First-principles data

* Hf2ZrS6, neutral S vacancy (next to 2 Hf and 1 Zr) in a sheet, 27-atom cell: HSEsol (remark: doubtful) net magnetic moment of the simulation cell (spin only) 2 μB
* ZrCoNiSi2 (No. 119), tantalum incorporated on the zirconium sublattice (Ta_Zr), 1 in every 5 substituted: DFT-PBE (remark: doubtful) net magnetic moment of the simulation cell (spin only) 2.373 μB
* cubic barium stannate (No. 221), thallium incorporated on the barium sublattice (Tl_Ba), 1 in every 8 substituted: DFT-PBEsol net magnetic moment of the simulation cell (spin only) 0.926 μB, largest atomic spin magnetic moment 0.297 μB
* ordered Cd0.5Zn0.5O (No. 156), nitrogen incorporated on the oxygen sublattice (N_O) (next to 4 Zn), 1 in every 16 substituted: PBEsol+D3 net magnetic moment of the simulation cell (spin only) 0.943 μB, largest atomic spin magnetic moment 0.419 μB
* tetragonal stannous fluoride, indium incorporated on the tin sublattice (In_Sn), x_In = 25%: WC net magnetic moment of the simulation cell (spin only) 1 μB, largest atomic spin magnetic moment 0.292 μB
* ordered Ge0.125Si0.875 (No. 6), neutral vacant germanium site (Va_Ge), cell size N_atoms = 32: DFT-r2SCAN (remark: doubtful) net magnetic moment of the simulation cell (spin only) 2.003 μB
* CdZn2In2O6 (No. 160), gold incorporated on the zinc sublattice (Au_Zn) (site 1 of 2), 1 in every 8 substituted: DFT-PBE (remark: doubtful: the moment doesn't fit the electron count, so bands are partly filled on this k-mesh) net magnetic moment of the simulation cell (spin only) 0.556 μB, largest atomic spin magnetic moment 0.206 μB
* CuPt-ordered In0.5Ga0.5Sb, neutral gallium on the antimony site (Ga_Sb) (next to 1 Ga and 3 In), cell size N_atoms = 28: revPBE+D3(BJ) (remark: doubtful) net magnetic moment of the simulation cell (spin only) 0.249 μB, largest atomic spin magnetic moment 0.029 μB
* GeSi2O6 (No. 5), neutral vacant silicon site (Va_Si), cell size N_atoms = 36: DFT-PBEsol net magnetic moment of the simulation cell (spin only) 4 μB, largest atomic spin magnetic moment 0.977 μB
* GaAl2N3 (No. 156), sulfur incorporated on the nitrogen sublattice (S_N) (site 5 of 6), 1 in every 24 substituted: TASK net magnetic moment of the simulation cell (spin only) 1 μB, largest atomic spin magnetic moment 0.068 μB
* ordered AlAs0.5Sb0.5 (No. 1), selenium incorporated on the arsenic sublattice (Se_As) (site 3 of 3), 1 in every 6 substituted: DFT-PBE (remark: doubtful) net magnetic moment of the simulation cell (spin only) 0.102 μB, largest atomic spin magnetic moment 0.009 μB
* 2H-gallium(II) sulfide, mercury incorporated on the gallium sublattice (Hg_Ga), x_Hg = 25%: WC (remark: doubtful) net magnetic moment of the simulation cell (spin only) 0.188 μB, largest atomic spin magnetic moment 0.184 μB
* Si6Ge5Sn (No. 156), neutral germanium self-interstitial (Ge_i), cell size N_atoms = 36: DFT-r2SCAN (remark: doubtful) net magnetic moment of the simulation cell (spin only) 0.348 μB, largest atomic spin magnetic moment 0.026 μB
* ordered HfS0.5Se1.5 (No. 156), arsenic incorporated on the sulfur sublattice (As_S), 1 in every 4 substituted: PBE+D3(BJ) (remark: doubtful) net magnetic moment of the simulation cell (spin only) 0.193 μB, largest atomic spin magnetic moment 0.036 μB
* barium calcium tungstate (No. 87), potassium incorporated on the barium sublattice (K_Ba), 1 in every 6 substituted: DFT-PBEsol (remark: doubtful: the moment doesn't fit the electron count, so bands are partly filled on this k-mesh) net magnetic moment of the simulation cell (spin only) 0.850 μB, largest atomic spin magnetic moment 0.072 μB
* ordered Ga0.75Al0.25N (No. 8), iron incorporated on the gallium sublattice (Fe_Ga) (site 1 of 3), 1 in every 12 substituted: DFT-PBEsol net magnetic moment of the simulation cell (spin only) 5 μB, largest atomic spin magnetic moment 3.399 μB